DFT results

We ran optB88-vdW//rev-vdW-DF2 on the conversion of Ru(acac)2(CO)2* to co-adsorbed Ru(acac)(CO)2* and acac* on Ru(0001) covered beforehand with 15.7 Zn per nm² (1.59 nm² cell, acac: acetylacetonate) (remark: the same calculation in rev-vdW-DF2 missed its lab check on clean surfaces' barriers; DFT didn't follow the whole path; it binds differently on the clean surface; the clean surface's value is doubtful) and found that its change in transition-state energy from the clean surface, with both energies relative to the gas is 2.41 eV.
When C on O's site next to F on O's site in HfO2 [Pca21] (charge 0, spin 1/2, on the O site with 3 Hf at a mean 2.10 Å and the O site with 4 Hf at a mean 2.18 Å, about C1 symmetry, nucleus: O with 3 Hf at 2.07 to 2.12 Å, 4.27 Å from the atom with the most spin) is calculated with r2SCAN on HSE06 geometries (remark: this charge is never the stable one; the electron may be partly the host's own), the e²qQ/h for ¹⁷O is 1.73 MHz and the net spin within the atom's Voronoi cell is 0.020 electrons.
When an oxygen-site vacancy (V_{O}) in θ-Al2O3 (on O bonded to 3 Al at 1.79 Å on average, magnetization 1 μB per cell at charge +1 and 0 μB per cell at charge 0, not the lowest-energy form at charge +1) is calculated with HISS (remark: one charge is never the lowest (negative U); such values missed their lab check), the emission FWHM at 0 K for electron capture in charge state +1 is 0.75 eV and the emission linewidth at 0 K for hole capture by the 0 charge state is 0.74 eV.
We ran r2SCAN+rVV10 with HSE06 band edges on a rhodium substitutional on lead (Rh_{Pb}) in galena (PbS) [Fm-3m] (atoms exchanged with reservoirs of the pure elements) (remark: not checked against measurements) and found that its formation energy (EF = Eg/2) is 1.97 eV and its favored charge state for the Fermi level at the gap center is 1 e.
When a C atom (in a molecule with no bond to the surface; bonded to 3 H and Si; C-Si 1.90 Å) of intact adsorbed SiMe4 on bare amorphous InGaZnO4 (coverage 0.86 per nm²) is calculated with r2SCAN on r2SCAN+rVV10 geometries (remark: one small patch, and a learned potential made the glass), the Q_Bader of C (ground state) is -0.73 e, the final-state partial charge on C from Bader analysis, including the charge of the core hole is -1.43 e and the adsorbate's uptake of Bader electrons in response to core ionisation (overstates the charge transfer) is 0.14.
We ran r2SCAN+rVV10 on a surface Al atom (bonded to F and 3 N; 1.7 Å below the adsorbate-free surface's top heavy atom; one of 3 alike) beside intact adsorbed pyridine on AlN(0001) surface with three F atoms per four surface Al atoms (coverage 1.00 × 10¹⁴ cm⁻²) (remark: the slab has an unscreened polarization field; a bond of the surface opens) and found that its r(Al-F) is 1.66 Å, its distance from Al to its nearest bonded N neighbour is 1.90 Å and its longest Al–N bond length is 1.92 Å.
We ran DD-PBE0 on HSE06 geometries on Sc on La's site in hexagonal La2O3 [P-3m1] (charge +1, spin 1/2, about Cs symmetry, nucleus: O with 5 La at 2.74 to 2.80 Å and 6 O at 3.00 to 3.13 Å, with the most spin) and found that its a_iso(¹⁷O) is -37.3 MHz, its ¹⁷O dipolar hyperfine coupling T (A∥ = a_iso + 2T) is -122 MHz, its e²qQ/h for ¹⁷O is -15.6 MHz and its net spin within the atom's Voronoi cell is 0.854 electrons.
We ran r2SCAN+rVV10 on the band of the antisymmetric C-H stretch of CH3 bonded to Si (4 modes per cell) at the reacting site after the step O-H* + SiMe3(OMe) → O-SiMe2(OMe)* + CH4 on α-cristobalite SiO2(101) with a single-silanol density of 4.9 nm⁻² (1.6 nm² supercell) (remark: such values missed their lab check in r2SCAN+rVV10; the product may have lower forms) and found that its position of the band's lowest-lying mode in the harmonic approximation is 3098 1/cm and its highest harmonic frequency in the band is 3107 1/cm.
When Al(dmap)I2 adsorbed on Al-terminated NiAl(100) (dmap: 1-dimethylamino-2-propoxide) is calculated with r2SCAN+rVV10//rev-vdW-DF2 (remark: the same calculation in rev-vdW-DF2 missed its lab check; some starts fell apart, so it may be short-lived), the energy of adsorption (negative = exothermic) is -3.08 eV and the energy of formation with respect to Al(s), CH4(g), H2O(g), NH3(g), HI(g) and H2(g) is -1.97 eV.
When an ordered monolayer of the thiol C10H5F17S (R-SH → RS* + ½ H2, R = 1H,1H,2H,2H-perfluorodecyl) on bare θ-TaN(0001), ending in Ta (3.84 molecules per nm², 2 per cell) is calculated with BEEF-vdW on rev-vdW-DF2 geometries (remark: this kind of calculation missed its lab check; such changes were mostly too negative), the work function shift relative to the uncoated surface is -0.04 eV.
We ran optB88-vdW//rev-vdW-DF2 on SiH3CH3(a) → SiH2CH3(a) + H(a) on Si-terminated t-MoSi2(112) predosed to a coverage of 5.6 I atoms/nm² (1.24 nm² surface supercell) (remark: not checked against measurements; the surface itself rearranges; the layer rearranges into a higher form than its reference, and a lower one may exist; the search may have missed a lower arrangement of the layer) and found that its energy of reaction with all species adsorbed separately is 0.34 eV.
We ran r2SCAN on HSE06 geometries on the magnesium-tantalum pair (Mg_{Zr}–Ta_{Zr}) in baddeleyite (ZrO2) (charge 0, spin 1/2, about C1 symmetry, nucleus: O with 1 Mg at 2.18 Å and 2 Zr at 2.20 to 2.26 Å, with the most spin) (remark: this charge is never the stable one) and found that its e²qQ/h for ¹⁷O is -13.7 MHz and its net spin within the atom's Voronoi cell is 0.797 electrons.
When the carbon-vacancy pair (C_{O}–V_{O}) in monoclinic Ga2O3 (at O sites with 4 Ga neighbors (average 2.01 Å) and 3 Ga neighbors (average 1.87 Å), spin moment 0 μB in the +2 charge state and 1 μB in the +1 charge state, with the +1 charge state in a metastable structure) is calculated with r2SCAN + one-dimensional multiphonon theory with HSE06 coupling (remark: one charge is never the lowest (negative U); one vibration describes it poorly; from an extrapolated curve; other routes probably dominate; such values missed their lab check badly, and real capture can be far faster), the direct multiphonon-emission cross section for conduction-band electron capture at room temperature, q = +2 is 1.6e-19 cm².
When a single Cr adatom on one-layer MoSe2 is calculated with r2SCAN+rVV10, the shortest adatom–Se bond length at the saddle point of the hop with the lowest activation energy is 2.60 Å, the adatom height at the transition state of the easiest hop, relative to the clean surface's outermost atom is 2.00 Å, the atoms-in-molecules (AIM) charge at the saddle point of the minimum-barrier hop is 0.48 e and the absolute value of the Hirshfeld-projected spin moment on the adatom, easiest-hop TS is 5.05 Bohr magnetons.
We ran PBEsol on HSE06 geometries on the fluorine-phosphorus pair (F_{C}–P_{C}) in 4H-SiC [P63mc] (4H polytype, charge +1, spin 1/2, on the quasi-cubic site of C and the quasi-cubic site of C, about C1 symmetry, nucleus: P with 4 Si at 2.16 to 2.24 Å, part of the defect, 3.54 Å from the atom with the most spin) (remark: the isotropic part lacks core polarization; in a test radical the isotropic part was over 25% off the all-electron value) and found that its isotropic hfcc a(³¹P) is 59.5 MHz and its b(³¹P) (A∥ = a + 2b) is 6.77 MHz.
When the band of the antisymmetric Ga-N stretch of N bonded to three Ga and Hf (mixed with the motion of the slab's own bonds; Ga-N stretch of N bonded to three Ga and Hf; the 2nd highest in wavenumber of 3 such; 2 modes per cell) at the reacting site after the step HfCl4 → HfCl3* + Cl* on bare GaN(10-10) (1.0 nm² cell) is calculated with r2SCAN+rVV10 (remark: the product may have lower forms), the mean harmonic wavenumber weighted by IR intensity is 622 1/cm.
We ran transition-state theory on rev-vdW-DF2//r2SCAN+rVV10 on the ligand transfer F* + SiCl(CH3)3 → Cl* + SiF(CH3)3, which hands Cl to a top Si atom (originally bonded to 3 N and 1 F) on β-Si3N4(0001) surface terminated with 6.0 F and 6.0 NH per nm² (surface unit cell of 1.50 nm²) (remark: r2SCAN+rVV10 missed its lab check on barriers) and found that its log10 of the rate of passing over the activation barrier in s⁻¹ per available site, gas reactant at 1 Torr, 150 °C is -24.9, its log10 of the rate of passing over the activation barrier in s⁻¹ per available site, gas reactant at 1 Torr, 250 °C is -20.2, its log10 of the rate of passing over the activation barrier in s⁻¹ per available site, gas reactant at 1 Torr, 350 °C is -16.9, its log10 of the unimolecular rate constant in s⁻¹ at 150 °C, adsorbed state to transition state is -17.4, its log10 of the unimolecular rate constant in s⁻¹ at 250 °C, adsorbed state to transition state is -12.0 and its log10 of the unimolecular rate constant in s⁻¹ at 350 °C, adsorbed state to transition state is -8.3.
When free-standing wz-ZnO(0001) (bulk space group P6_3mc, thickness of 6 cation layers) (2×2 supercell, 4 NH2⁻ adsorbed on the positive surface and as many H⁺ on the negative surface per 36 Å² cell) is calculated with one-shot HSE06 on r2SCAN+rVV10 orbitals and geometries (remark: this method missed its lab check; some molecules are loosely bound and turn easily; sensitive to the arrangement of H; the k-mesh can miss a band edge), the ionization energy from the bulk VBM at the positive polar surface is 5.16 eV and the bulk-based ionization potential (IP) of the negative polar face is 5.28 eV.
We ran LAK on r2SCAN geometries on an O atom (bonded to 1 In, 2 Ga and 1 Zn; 3.50 Å from the defect) at interstitial H (charge +1; as a hydroxyl; nearest metals Ga at 2.5 Å, In at 2.7 Å, In at 2.9 Å, Zn at 3.1 Å and Ga at 3.1 Å) in amorphous In-Ga-Zn-O (In:Ga:Zn = 2:3:1) (remark: such values missed their lab check; a learned potential made the glass) and found that its ¹⁷O NMR quadrupolar coupling parameter C_Q is -3.03 MHz.
We ran ωB97M-V/SMD//B3LYP-D4 with 12 explicit outer waters on the aqueous half-reaction [TiF3(H2O)3]⁺ + e⁻ ⇌ [TiF3(H2O)3] (remark: the method's mean absolute error on like measurements is 0.19 V) and found that its E° vs SHE is 0.27 V.
We ran RPBE on r2SCAN geometries on La dissolved in cubic TaC [Fm-3m] (rich limits from the elemental reference phases or the onset of spontaneous vacancy formation, neglecting secondary compound phases) (remark: the same calculation in r2SCAN missed its lab check) and found that its Q (V_Ta mechanism, equilibrium, Ta-rich, from the most stable site) is 7.25 eV and its activation energy for Ta-vacancy-mediated diffusion at equilibrium under C-rich conditions, referenced to the most stable site is 6.83 eV.
We ran LC-ωPBE-D3(BJ)/SMD//B3LYP-D4 on the H2O2/NH3(aq) oxidation of the Si-H bond of Si(OH)-H at the edge of an H-passivated 10-Si-atom cage cut from bulk silicon, mimicking (100) silicon (stepwise oxidation mechanism, with 3 additional explicit waters, etchant as a preformed complex at 1 M) (remark: this method missed its lab check) and found that its relative Gibbs energy of the pre-reactive complex (25 °C, separated reactants as zero) is 17.0 kJ/mol, its Gibbs free energy of the first transition state (Si-O bond formation and H transfer) relative to the separated reactants at 25 °C is 41.7 kJ/mol, its Gibbs free energy of the intermediate (adduct) relative to the separated reactants at 25 °C is 32.7 kJ/mol, its TS2 free energy relative to the sum of the isolated reactants (H-O forms as Si-H and O-O break with H transfer, T = 25 °C) is 106.0 kJ/mol and its Gibbs free energy change from the separated reactants to the product complex at 25 °C is -421.3 kJ/mol.
When the decomposition of chemisorbed or physisorbed SiH2F2 to surface-bound SiH2F and F on Si/Ti-terminated Ti5Si3(0001) is calculated with optB88-vdW//rev-vdW-DF2 (remark: not checked against measurements; the program warned about an electronic state), the energy of reaction with all species adsorbed separately is -1.01 eV.
We ran ωB97M-V/SMD//B3LYP-D4 on Si(SiH3)2(OH)-H + OH⁻ + N(CH3)4⁺ (aq), Si-H bond cleavage (Si cluster) (extra explicit H2O: 3, etchant: 1 mol/L, preassociated, mechanism: associative) (remark: this method missed its lab check; the change with temperature is unreliable; rough, as its top isn't a saddle) and found that its effective activation Gibbs energy at 80 °C (maximum rise above the lowest preceding minimum, reactants included) is 60.6 kJ/mol and its log10 k (Eyring, per bond, k in s⁻¹, 80 °C, 1 M preassociated etchant) is 3.9.
We ran HISS on N-for-O substitution with extra H near the interface of a-SiO2 capping a-InGaZnO4 (model 2) (a-InGaZnO4 side of interface 1, d = 1.5 Å) (remark: one site in one model; includes a wider rearrangement of the stack; a lower state of another sort isn't counted; an unsure charge correction; the passivant doesn't stay bonded at the defect; a nearby site is lower; its depth differs with its charge; not checked against measurements) and found that its Eb(H) at EF = EV of a-InGaZnO4 (vs. free H atom, Eb > 0 means bound) is 5.63 eV.
We ran TASK on a •O=Hf2 center near the interface of a-HfO2 with single-layer MoS2 (a-HfO2 side of interface 2, d = 1.4 Å) (remark: one site in one model; the same calculation in HSE06 missed its lab check) and found that its (0/-1) charge transition level above the VBM of monolayer MoS2 is 0.03 eV.
We ran r2SCAN+rVV10 on the band of the symmetric Ir-Si stretch of SiH bonded to three Ir (one mode per cell) at the reacting site after the step SiH3* → SiH2* + H* (earlier: SiH4 dissociates at its bond to H) on uncovered (111) face of iridium (1.0 nm² supercell) (remark: such values missed their lab check in r2SCAN+rVV10; one H had left the Si atom beforehand, which the equation doesn't show; the product may have lower forms) and found that its harmonic vibrational wavenumber ν̃ is 460 1/cm and its vibrational wavenumber in the harmonic approximation with hydrogen exchanged for deuterium is 464 1/cm.
We ran GGA-PBEsol on La_{i} diffusion in alpha-quartz GeO2 [P3121] (path: the lowest for long-range travel along one line, charge +3) (remark: not checked against measurements) and found that its diffusion energy barrier is 0.39 eV.
When an O atom (neighbours Ga at 1.87 Å (which has 4 O), Ga at 1.99 Å (5 O), In at 2.06 Å (4 O); 3.91 Å from the defect) at an O vacancy (charge 0; the missing O was bonded to 3 Ga; nearest metals Ga at 1.4 Å, Ga at 1.9 Å, Ga at 2.3 Å, In at 3.4 Å and Ga at 3.7 Å) in amorphous In-Ga-O with In:Ga = 1:1 (broadening width 1 eV, energies corrected to reproduce the experimental peak in ZnO) is calculated with r2SCAN with half a core hole (remark: such values missed their lab check; a learned potential made the glass), the energy position of peak 5 of 5 in the O K-edge X-ray absorption near-edge structure is 544.2 eV.
When the gas-phase ligand exchange WBr5 + SiCl4 → WBr4Cl + SiBrCl3 is calculated with ωB97M-V//ωB97X-D3(BJ), the quantum tunnelling correction factor at 100 °C from the Eckart model for the highest transition state is 1, the quantum tunnelling correction factor at 200 °C from the Eckart model for the highest transition state is 1, the quantum tunnelling correction factor at 300 °C from the Eckart model for the highest transition state is 1 and the quantum tunnelling correction factor at 400 °C from the Eckart model for the highest transition state is 1.
We ran r2SCAN with HSE06 band edges on a rhodium substitutional on zinc (Rh_{Zn}) in orthorhombic MgZnO2 [Pmc21] (alloy with an ordered atomic arrangement) (remark: less sure for a partly filled d or f shell; a charge may not be stable; an unsure finite-size correction; the host's gap may be too narrow) and found that its trap level Et − Ev (3+/2+) is 0.15 eV and its trap depth Ec − Et (3+/2+) is 3.72 eV.
When the substitution step from [NbO(O2)2(H2O)2]⁻ to [Nb(O2)3(H2O)2]⁻ in water (H2O2 consumed, H2O released) (ligand, in any protonation state: peroxide) is calculated with r2SCAN-D4/SMD//B3LYP-D4 with 12 explicit outer waters (remark: not checked against measurements, and ωB97M-V/SMD's mean absolute error on binding constants is 2.5 log units), the log K at 25 °C is 3.6.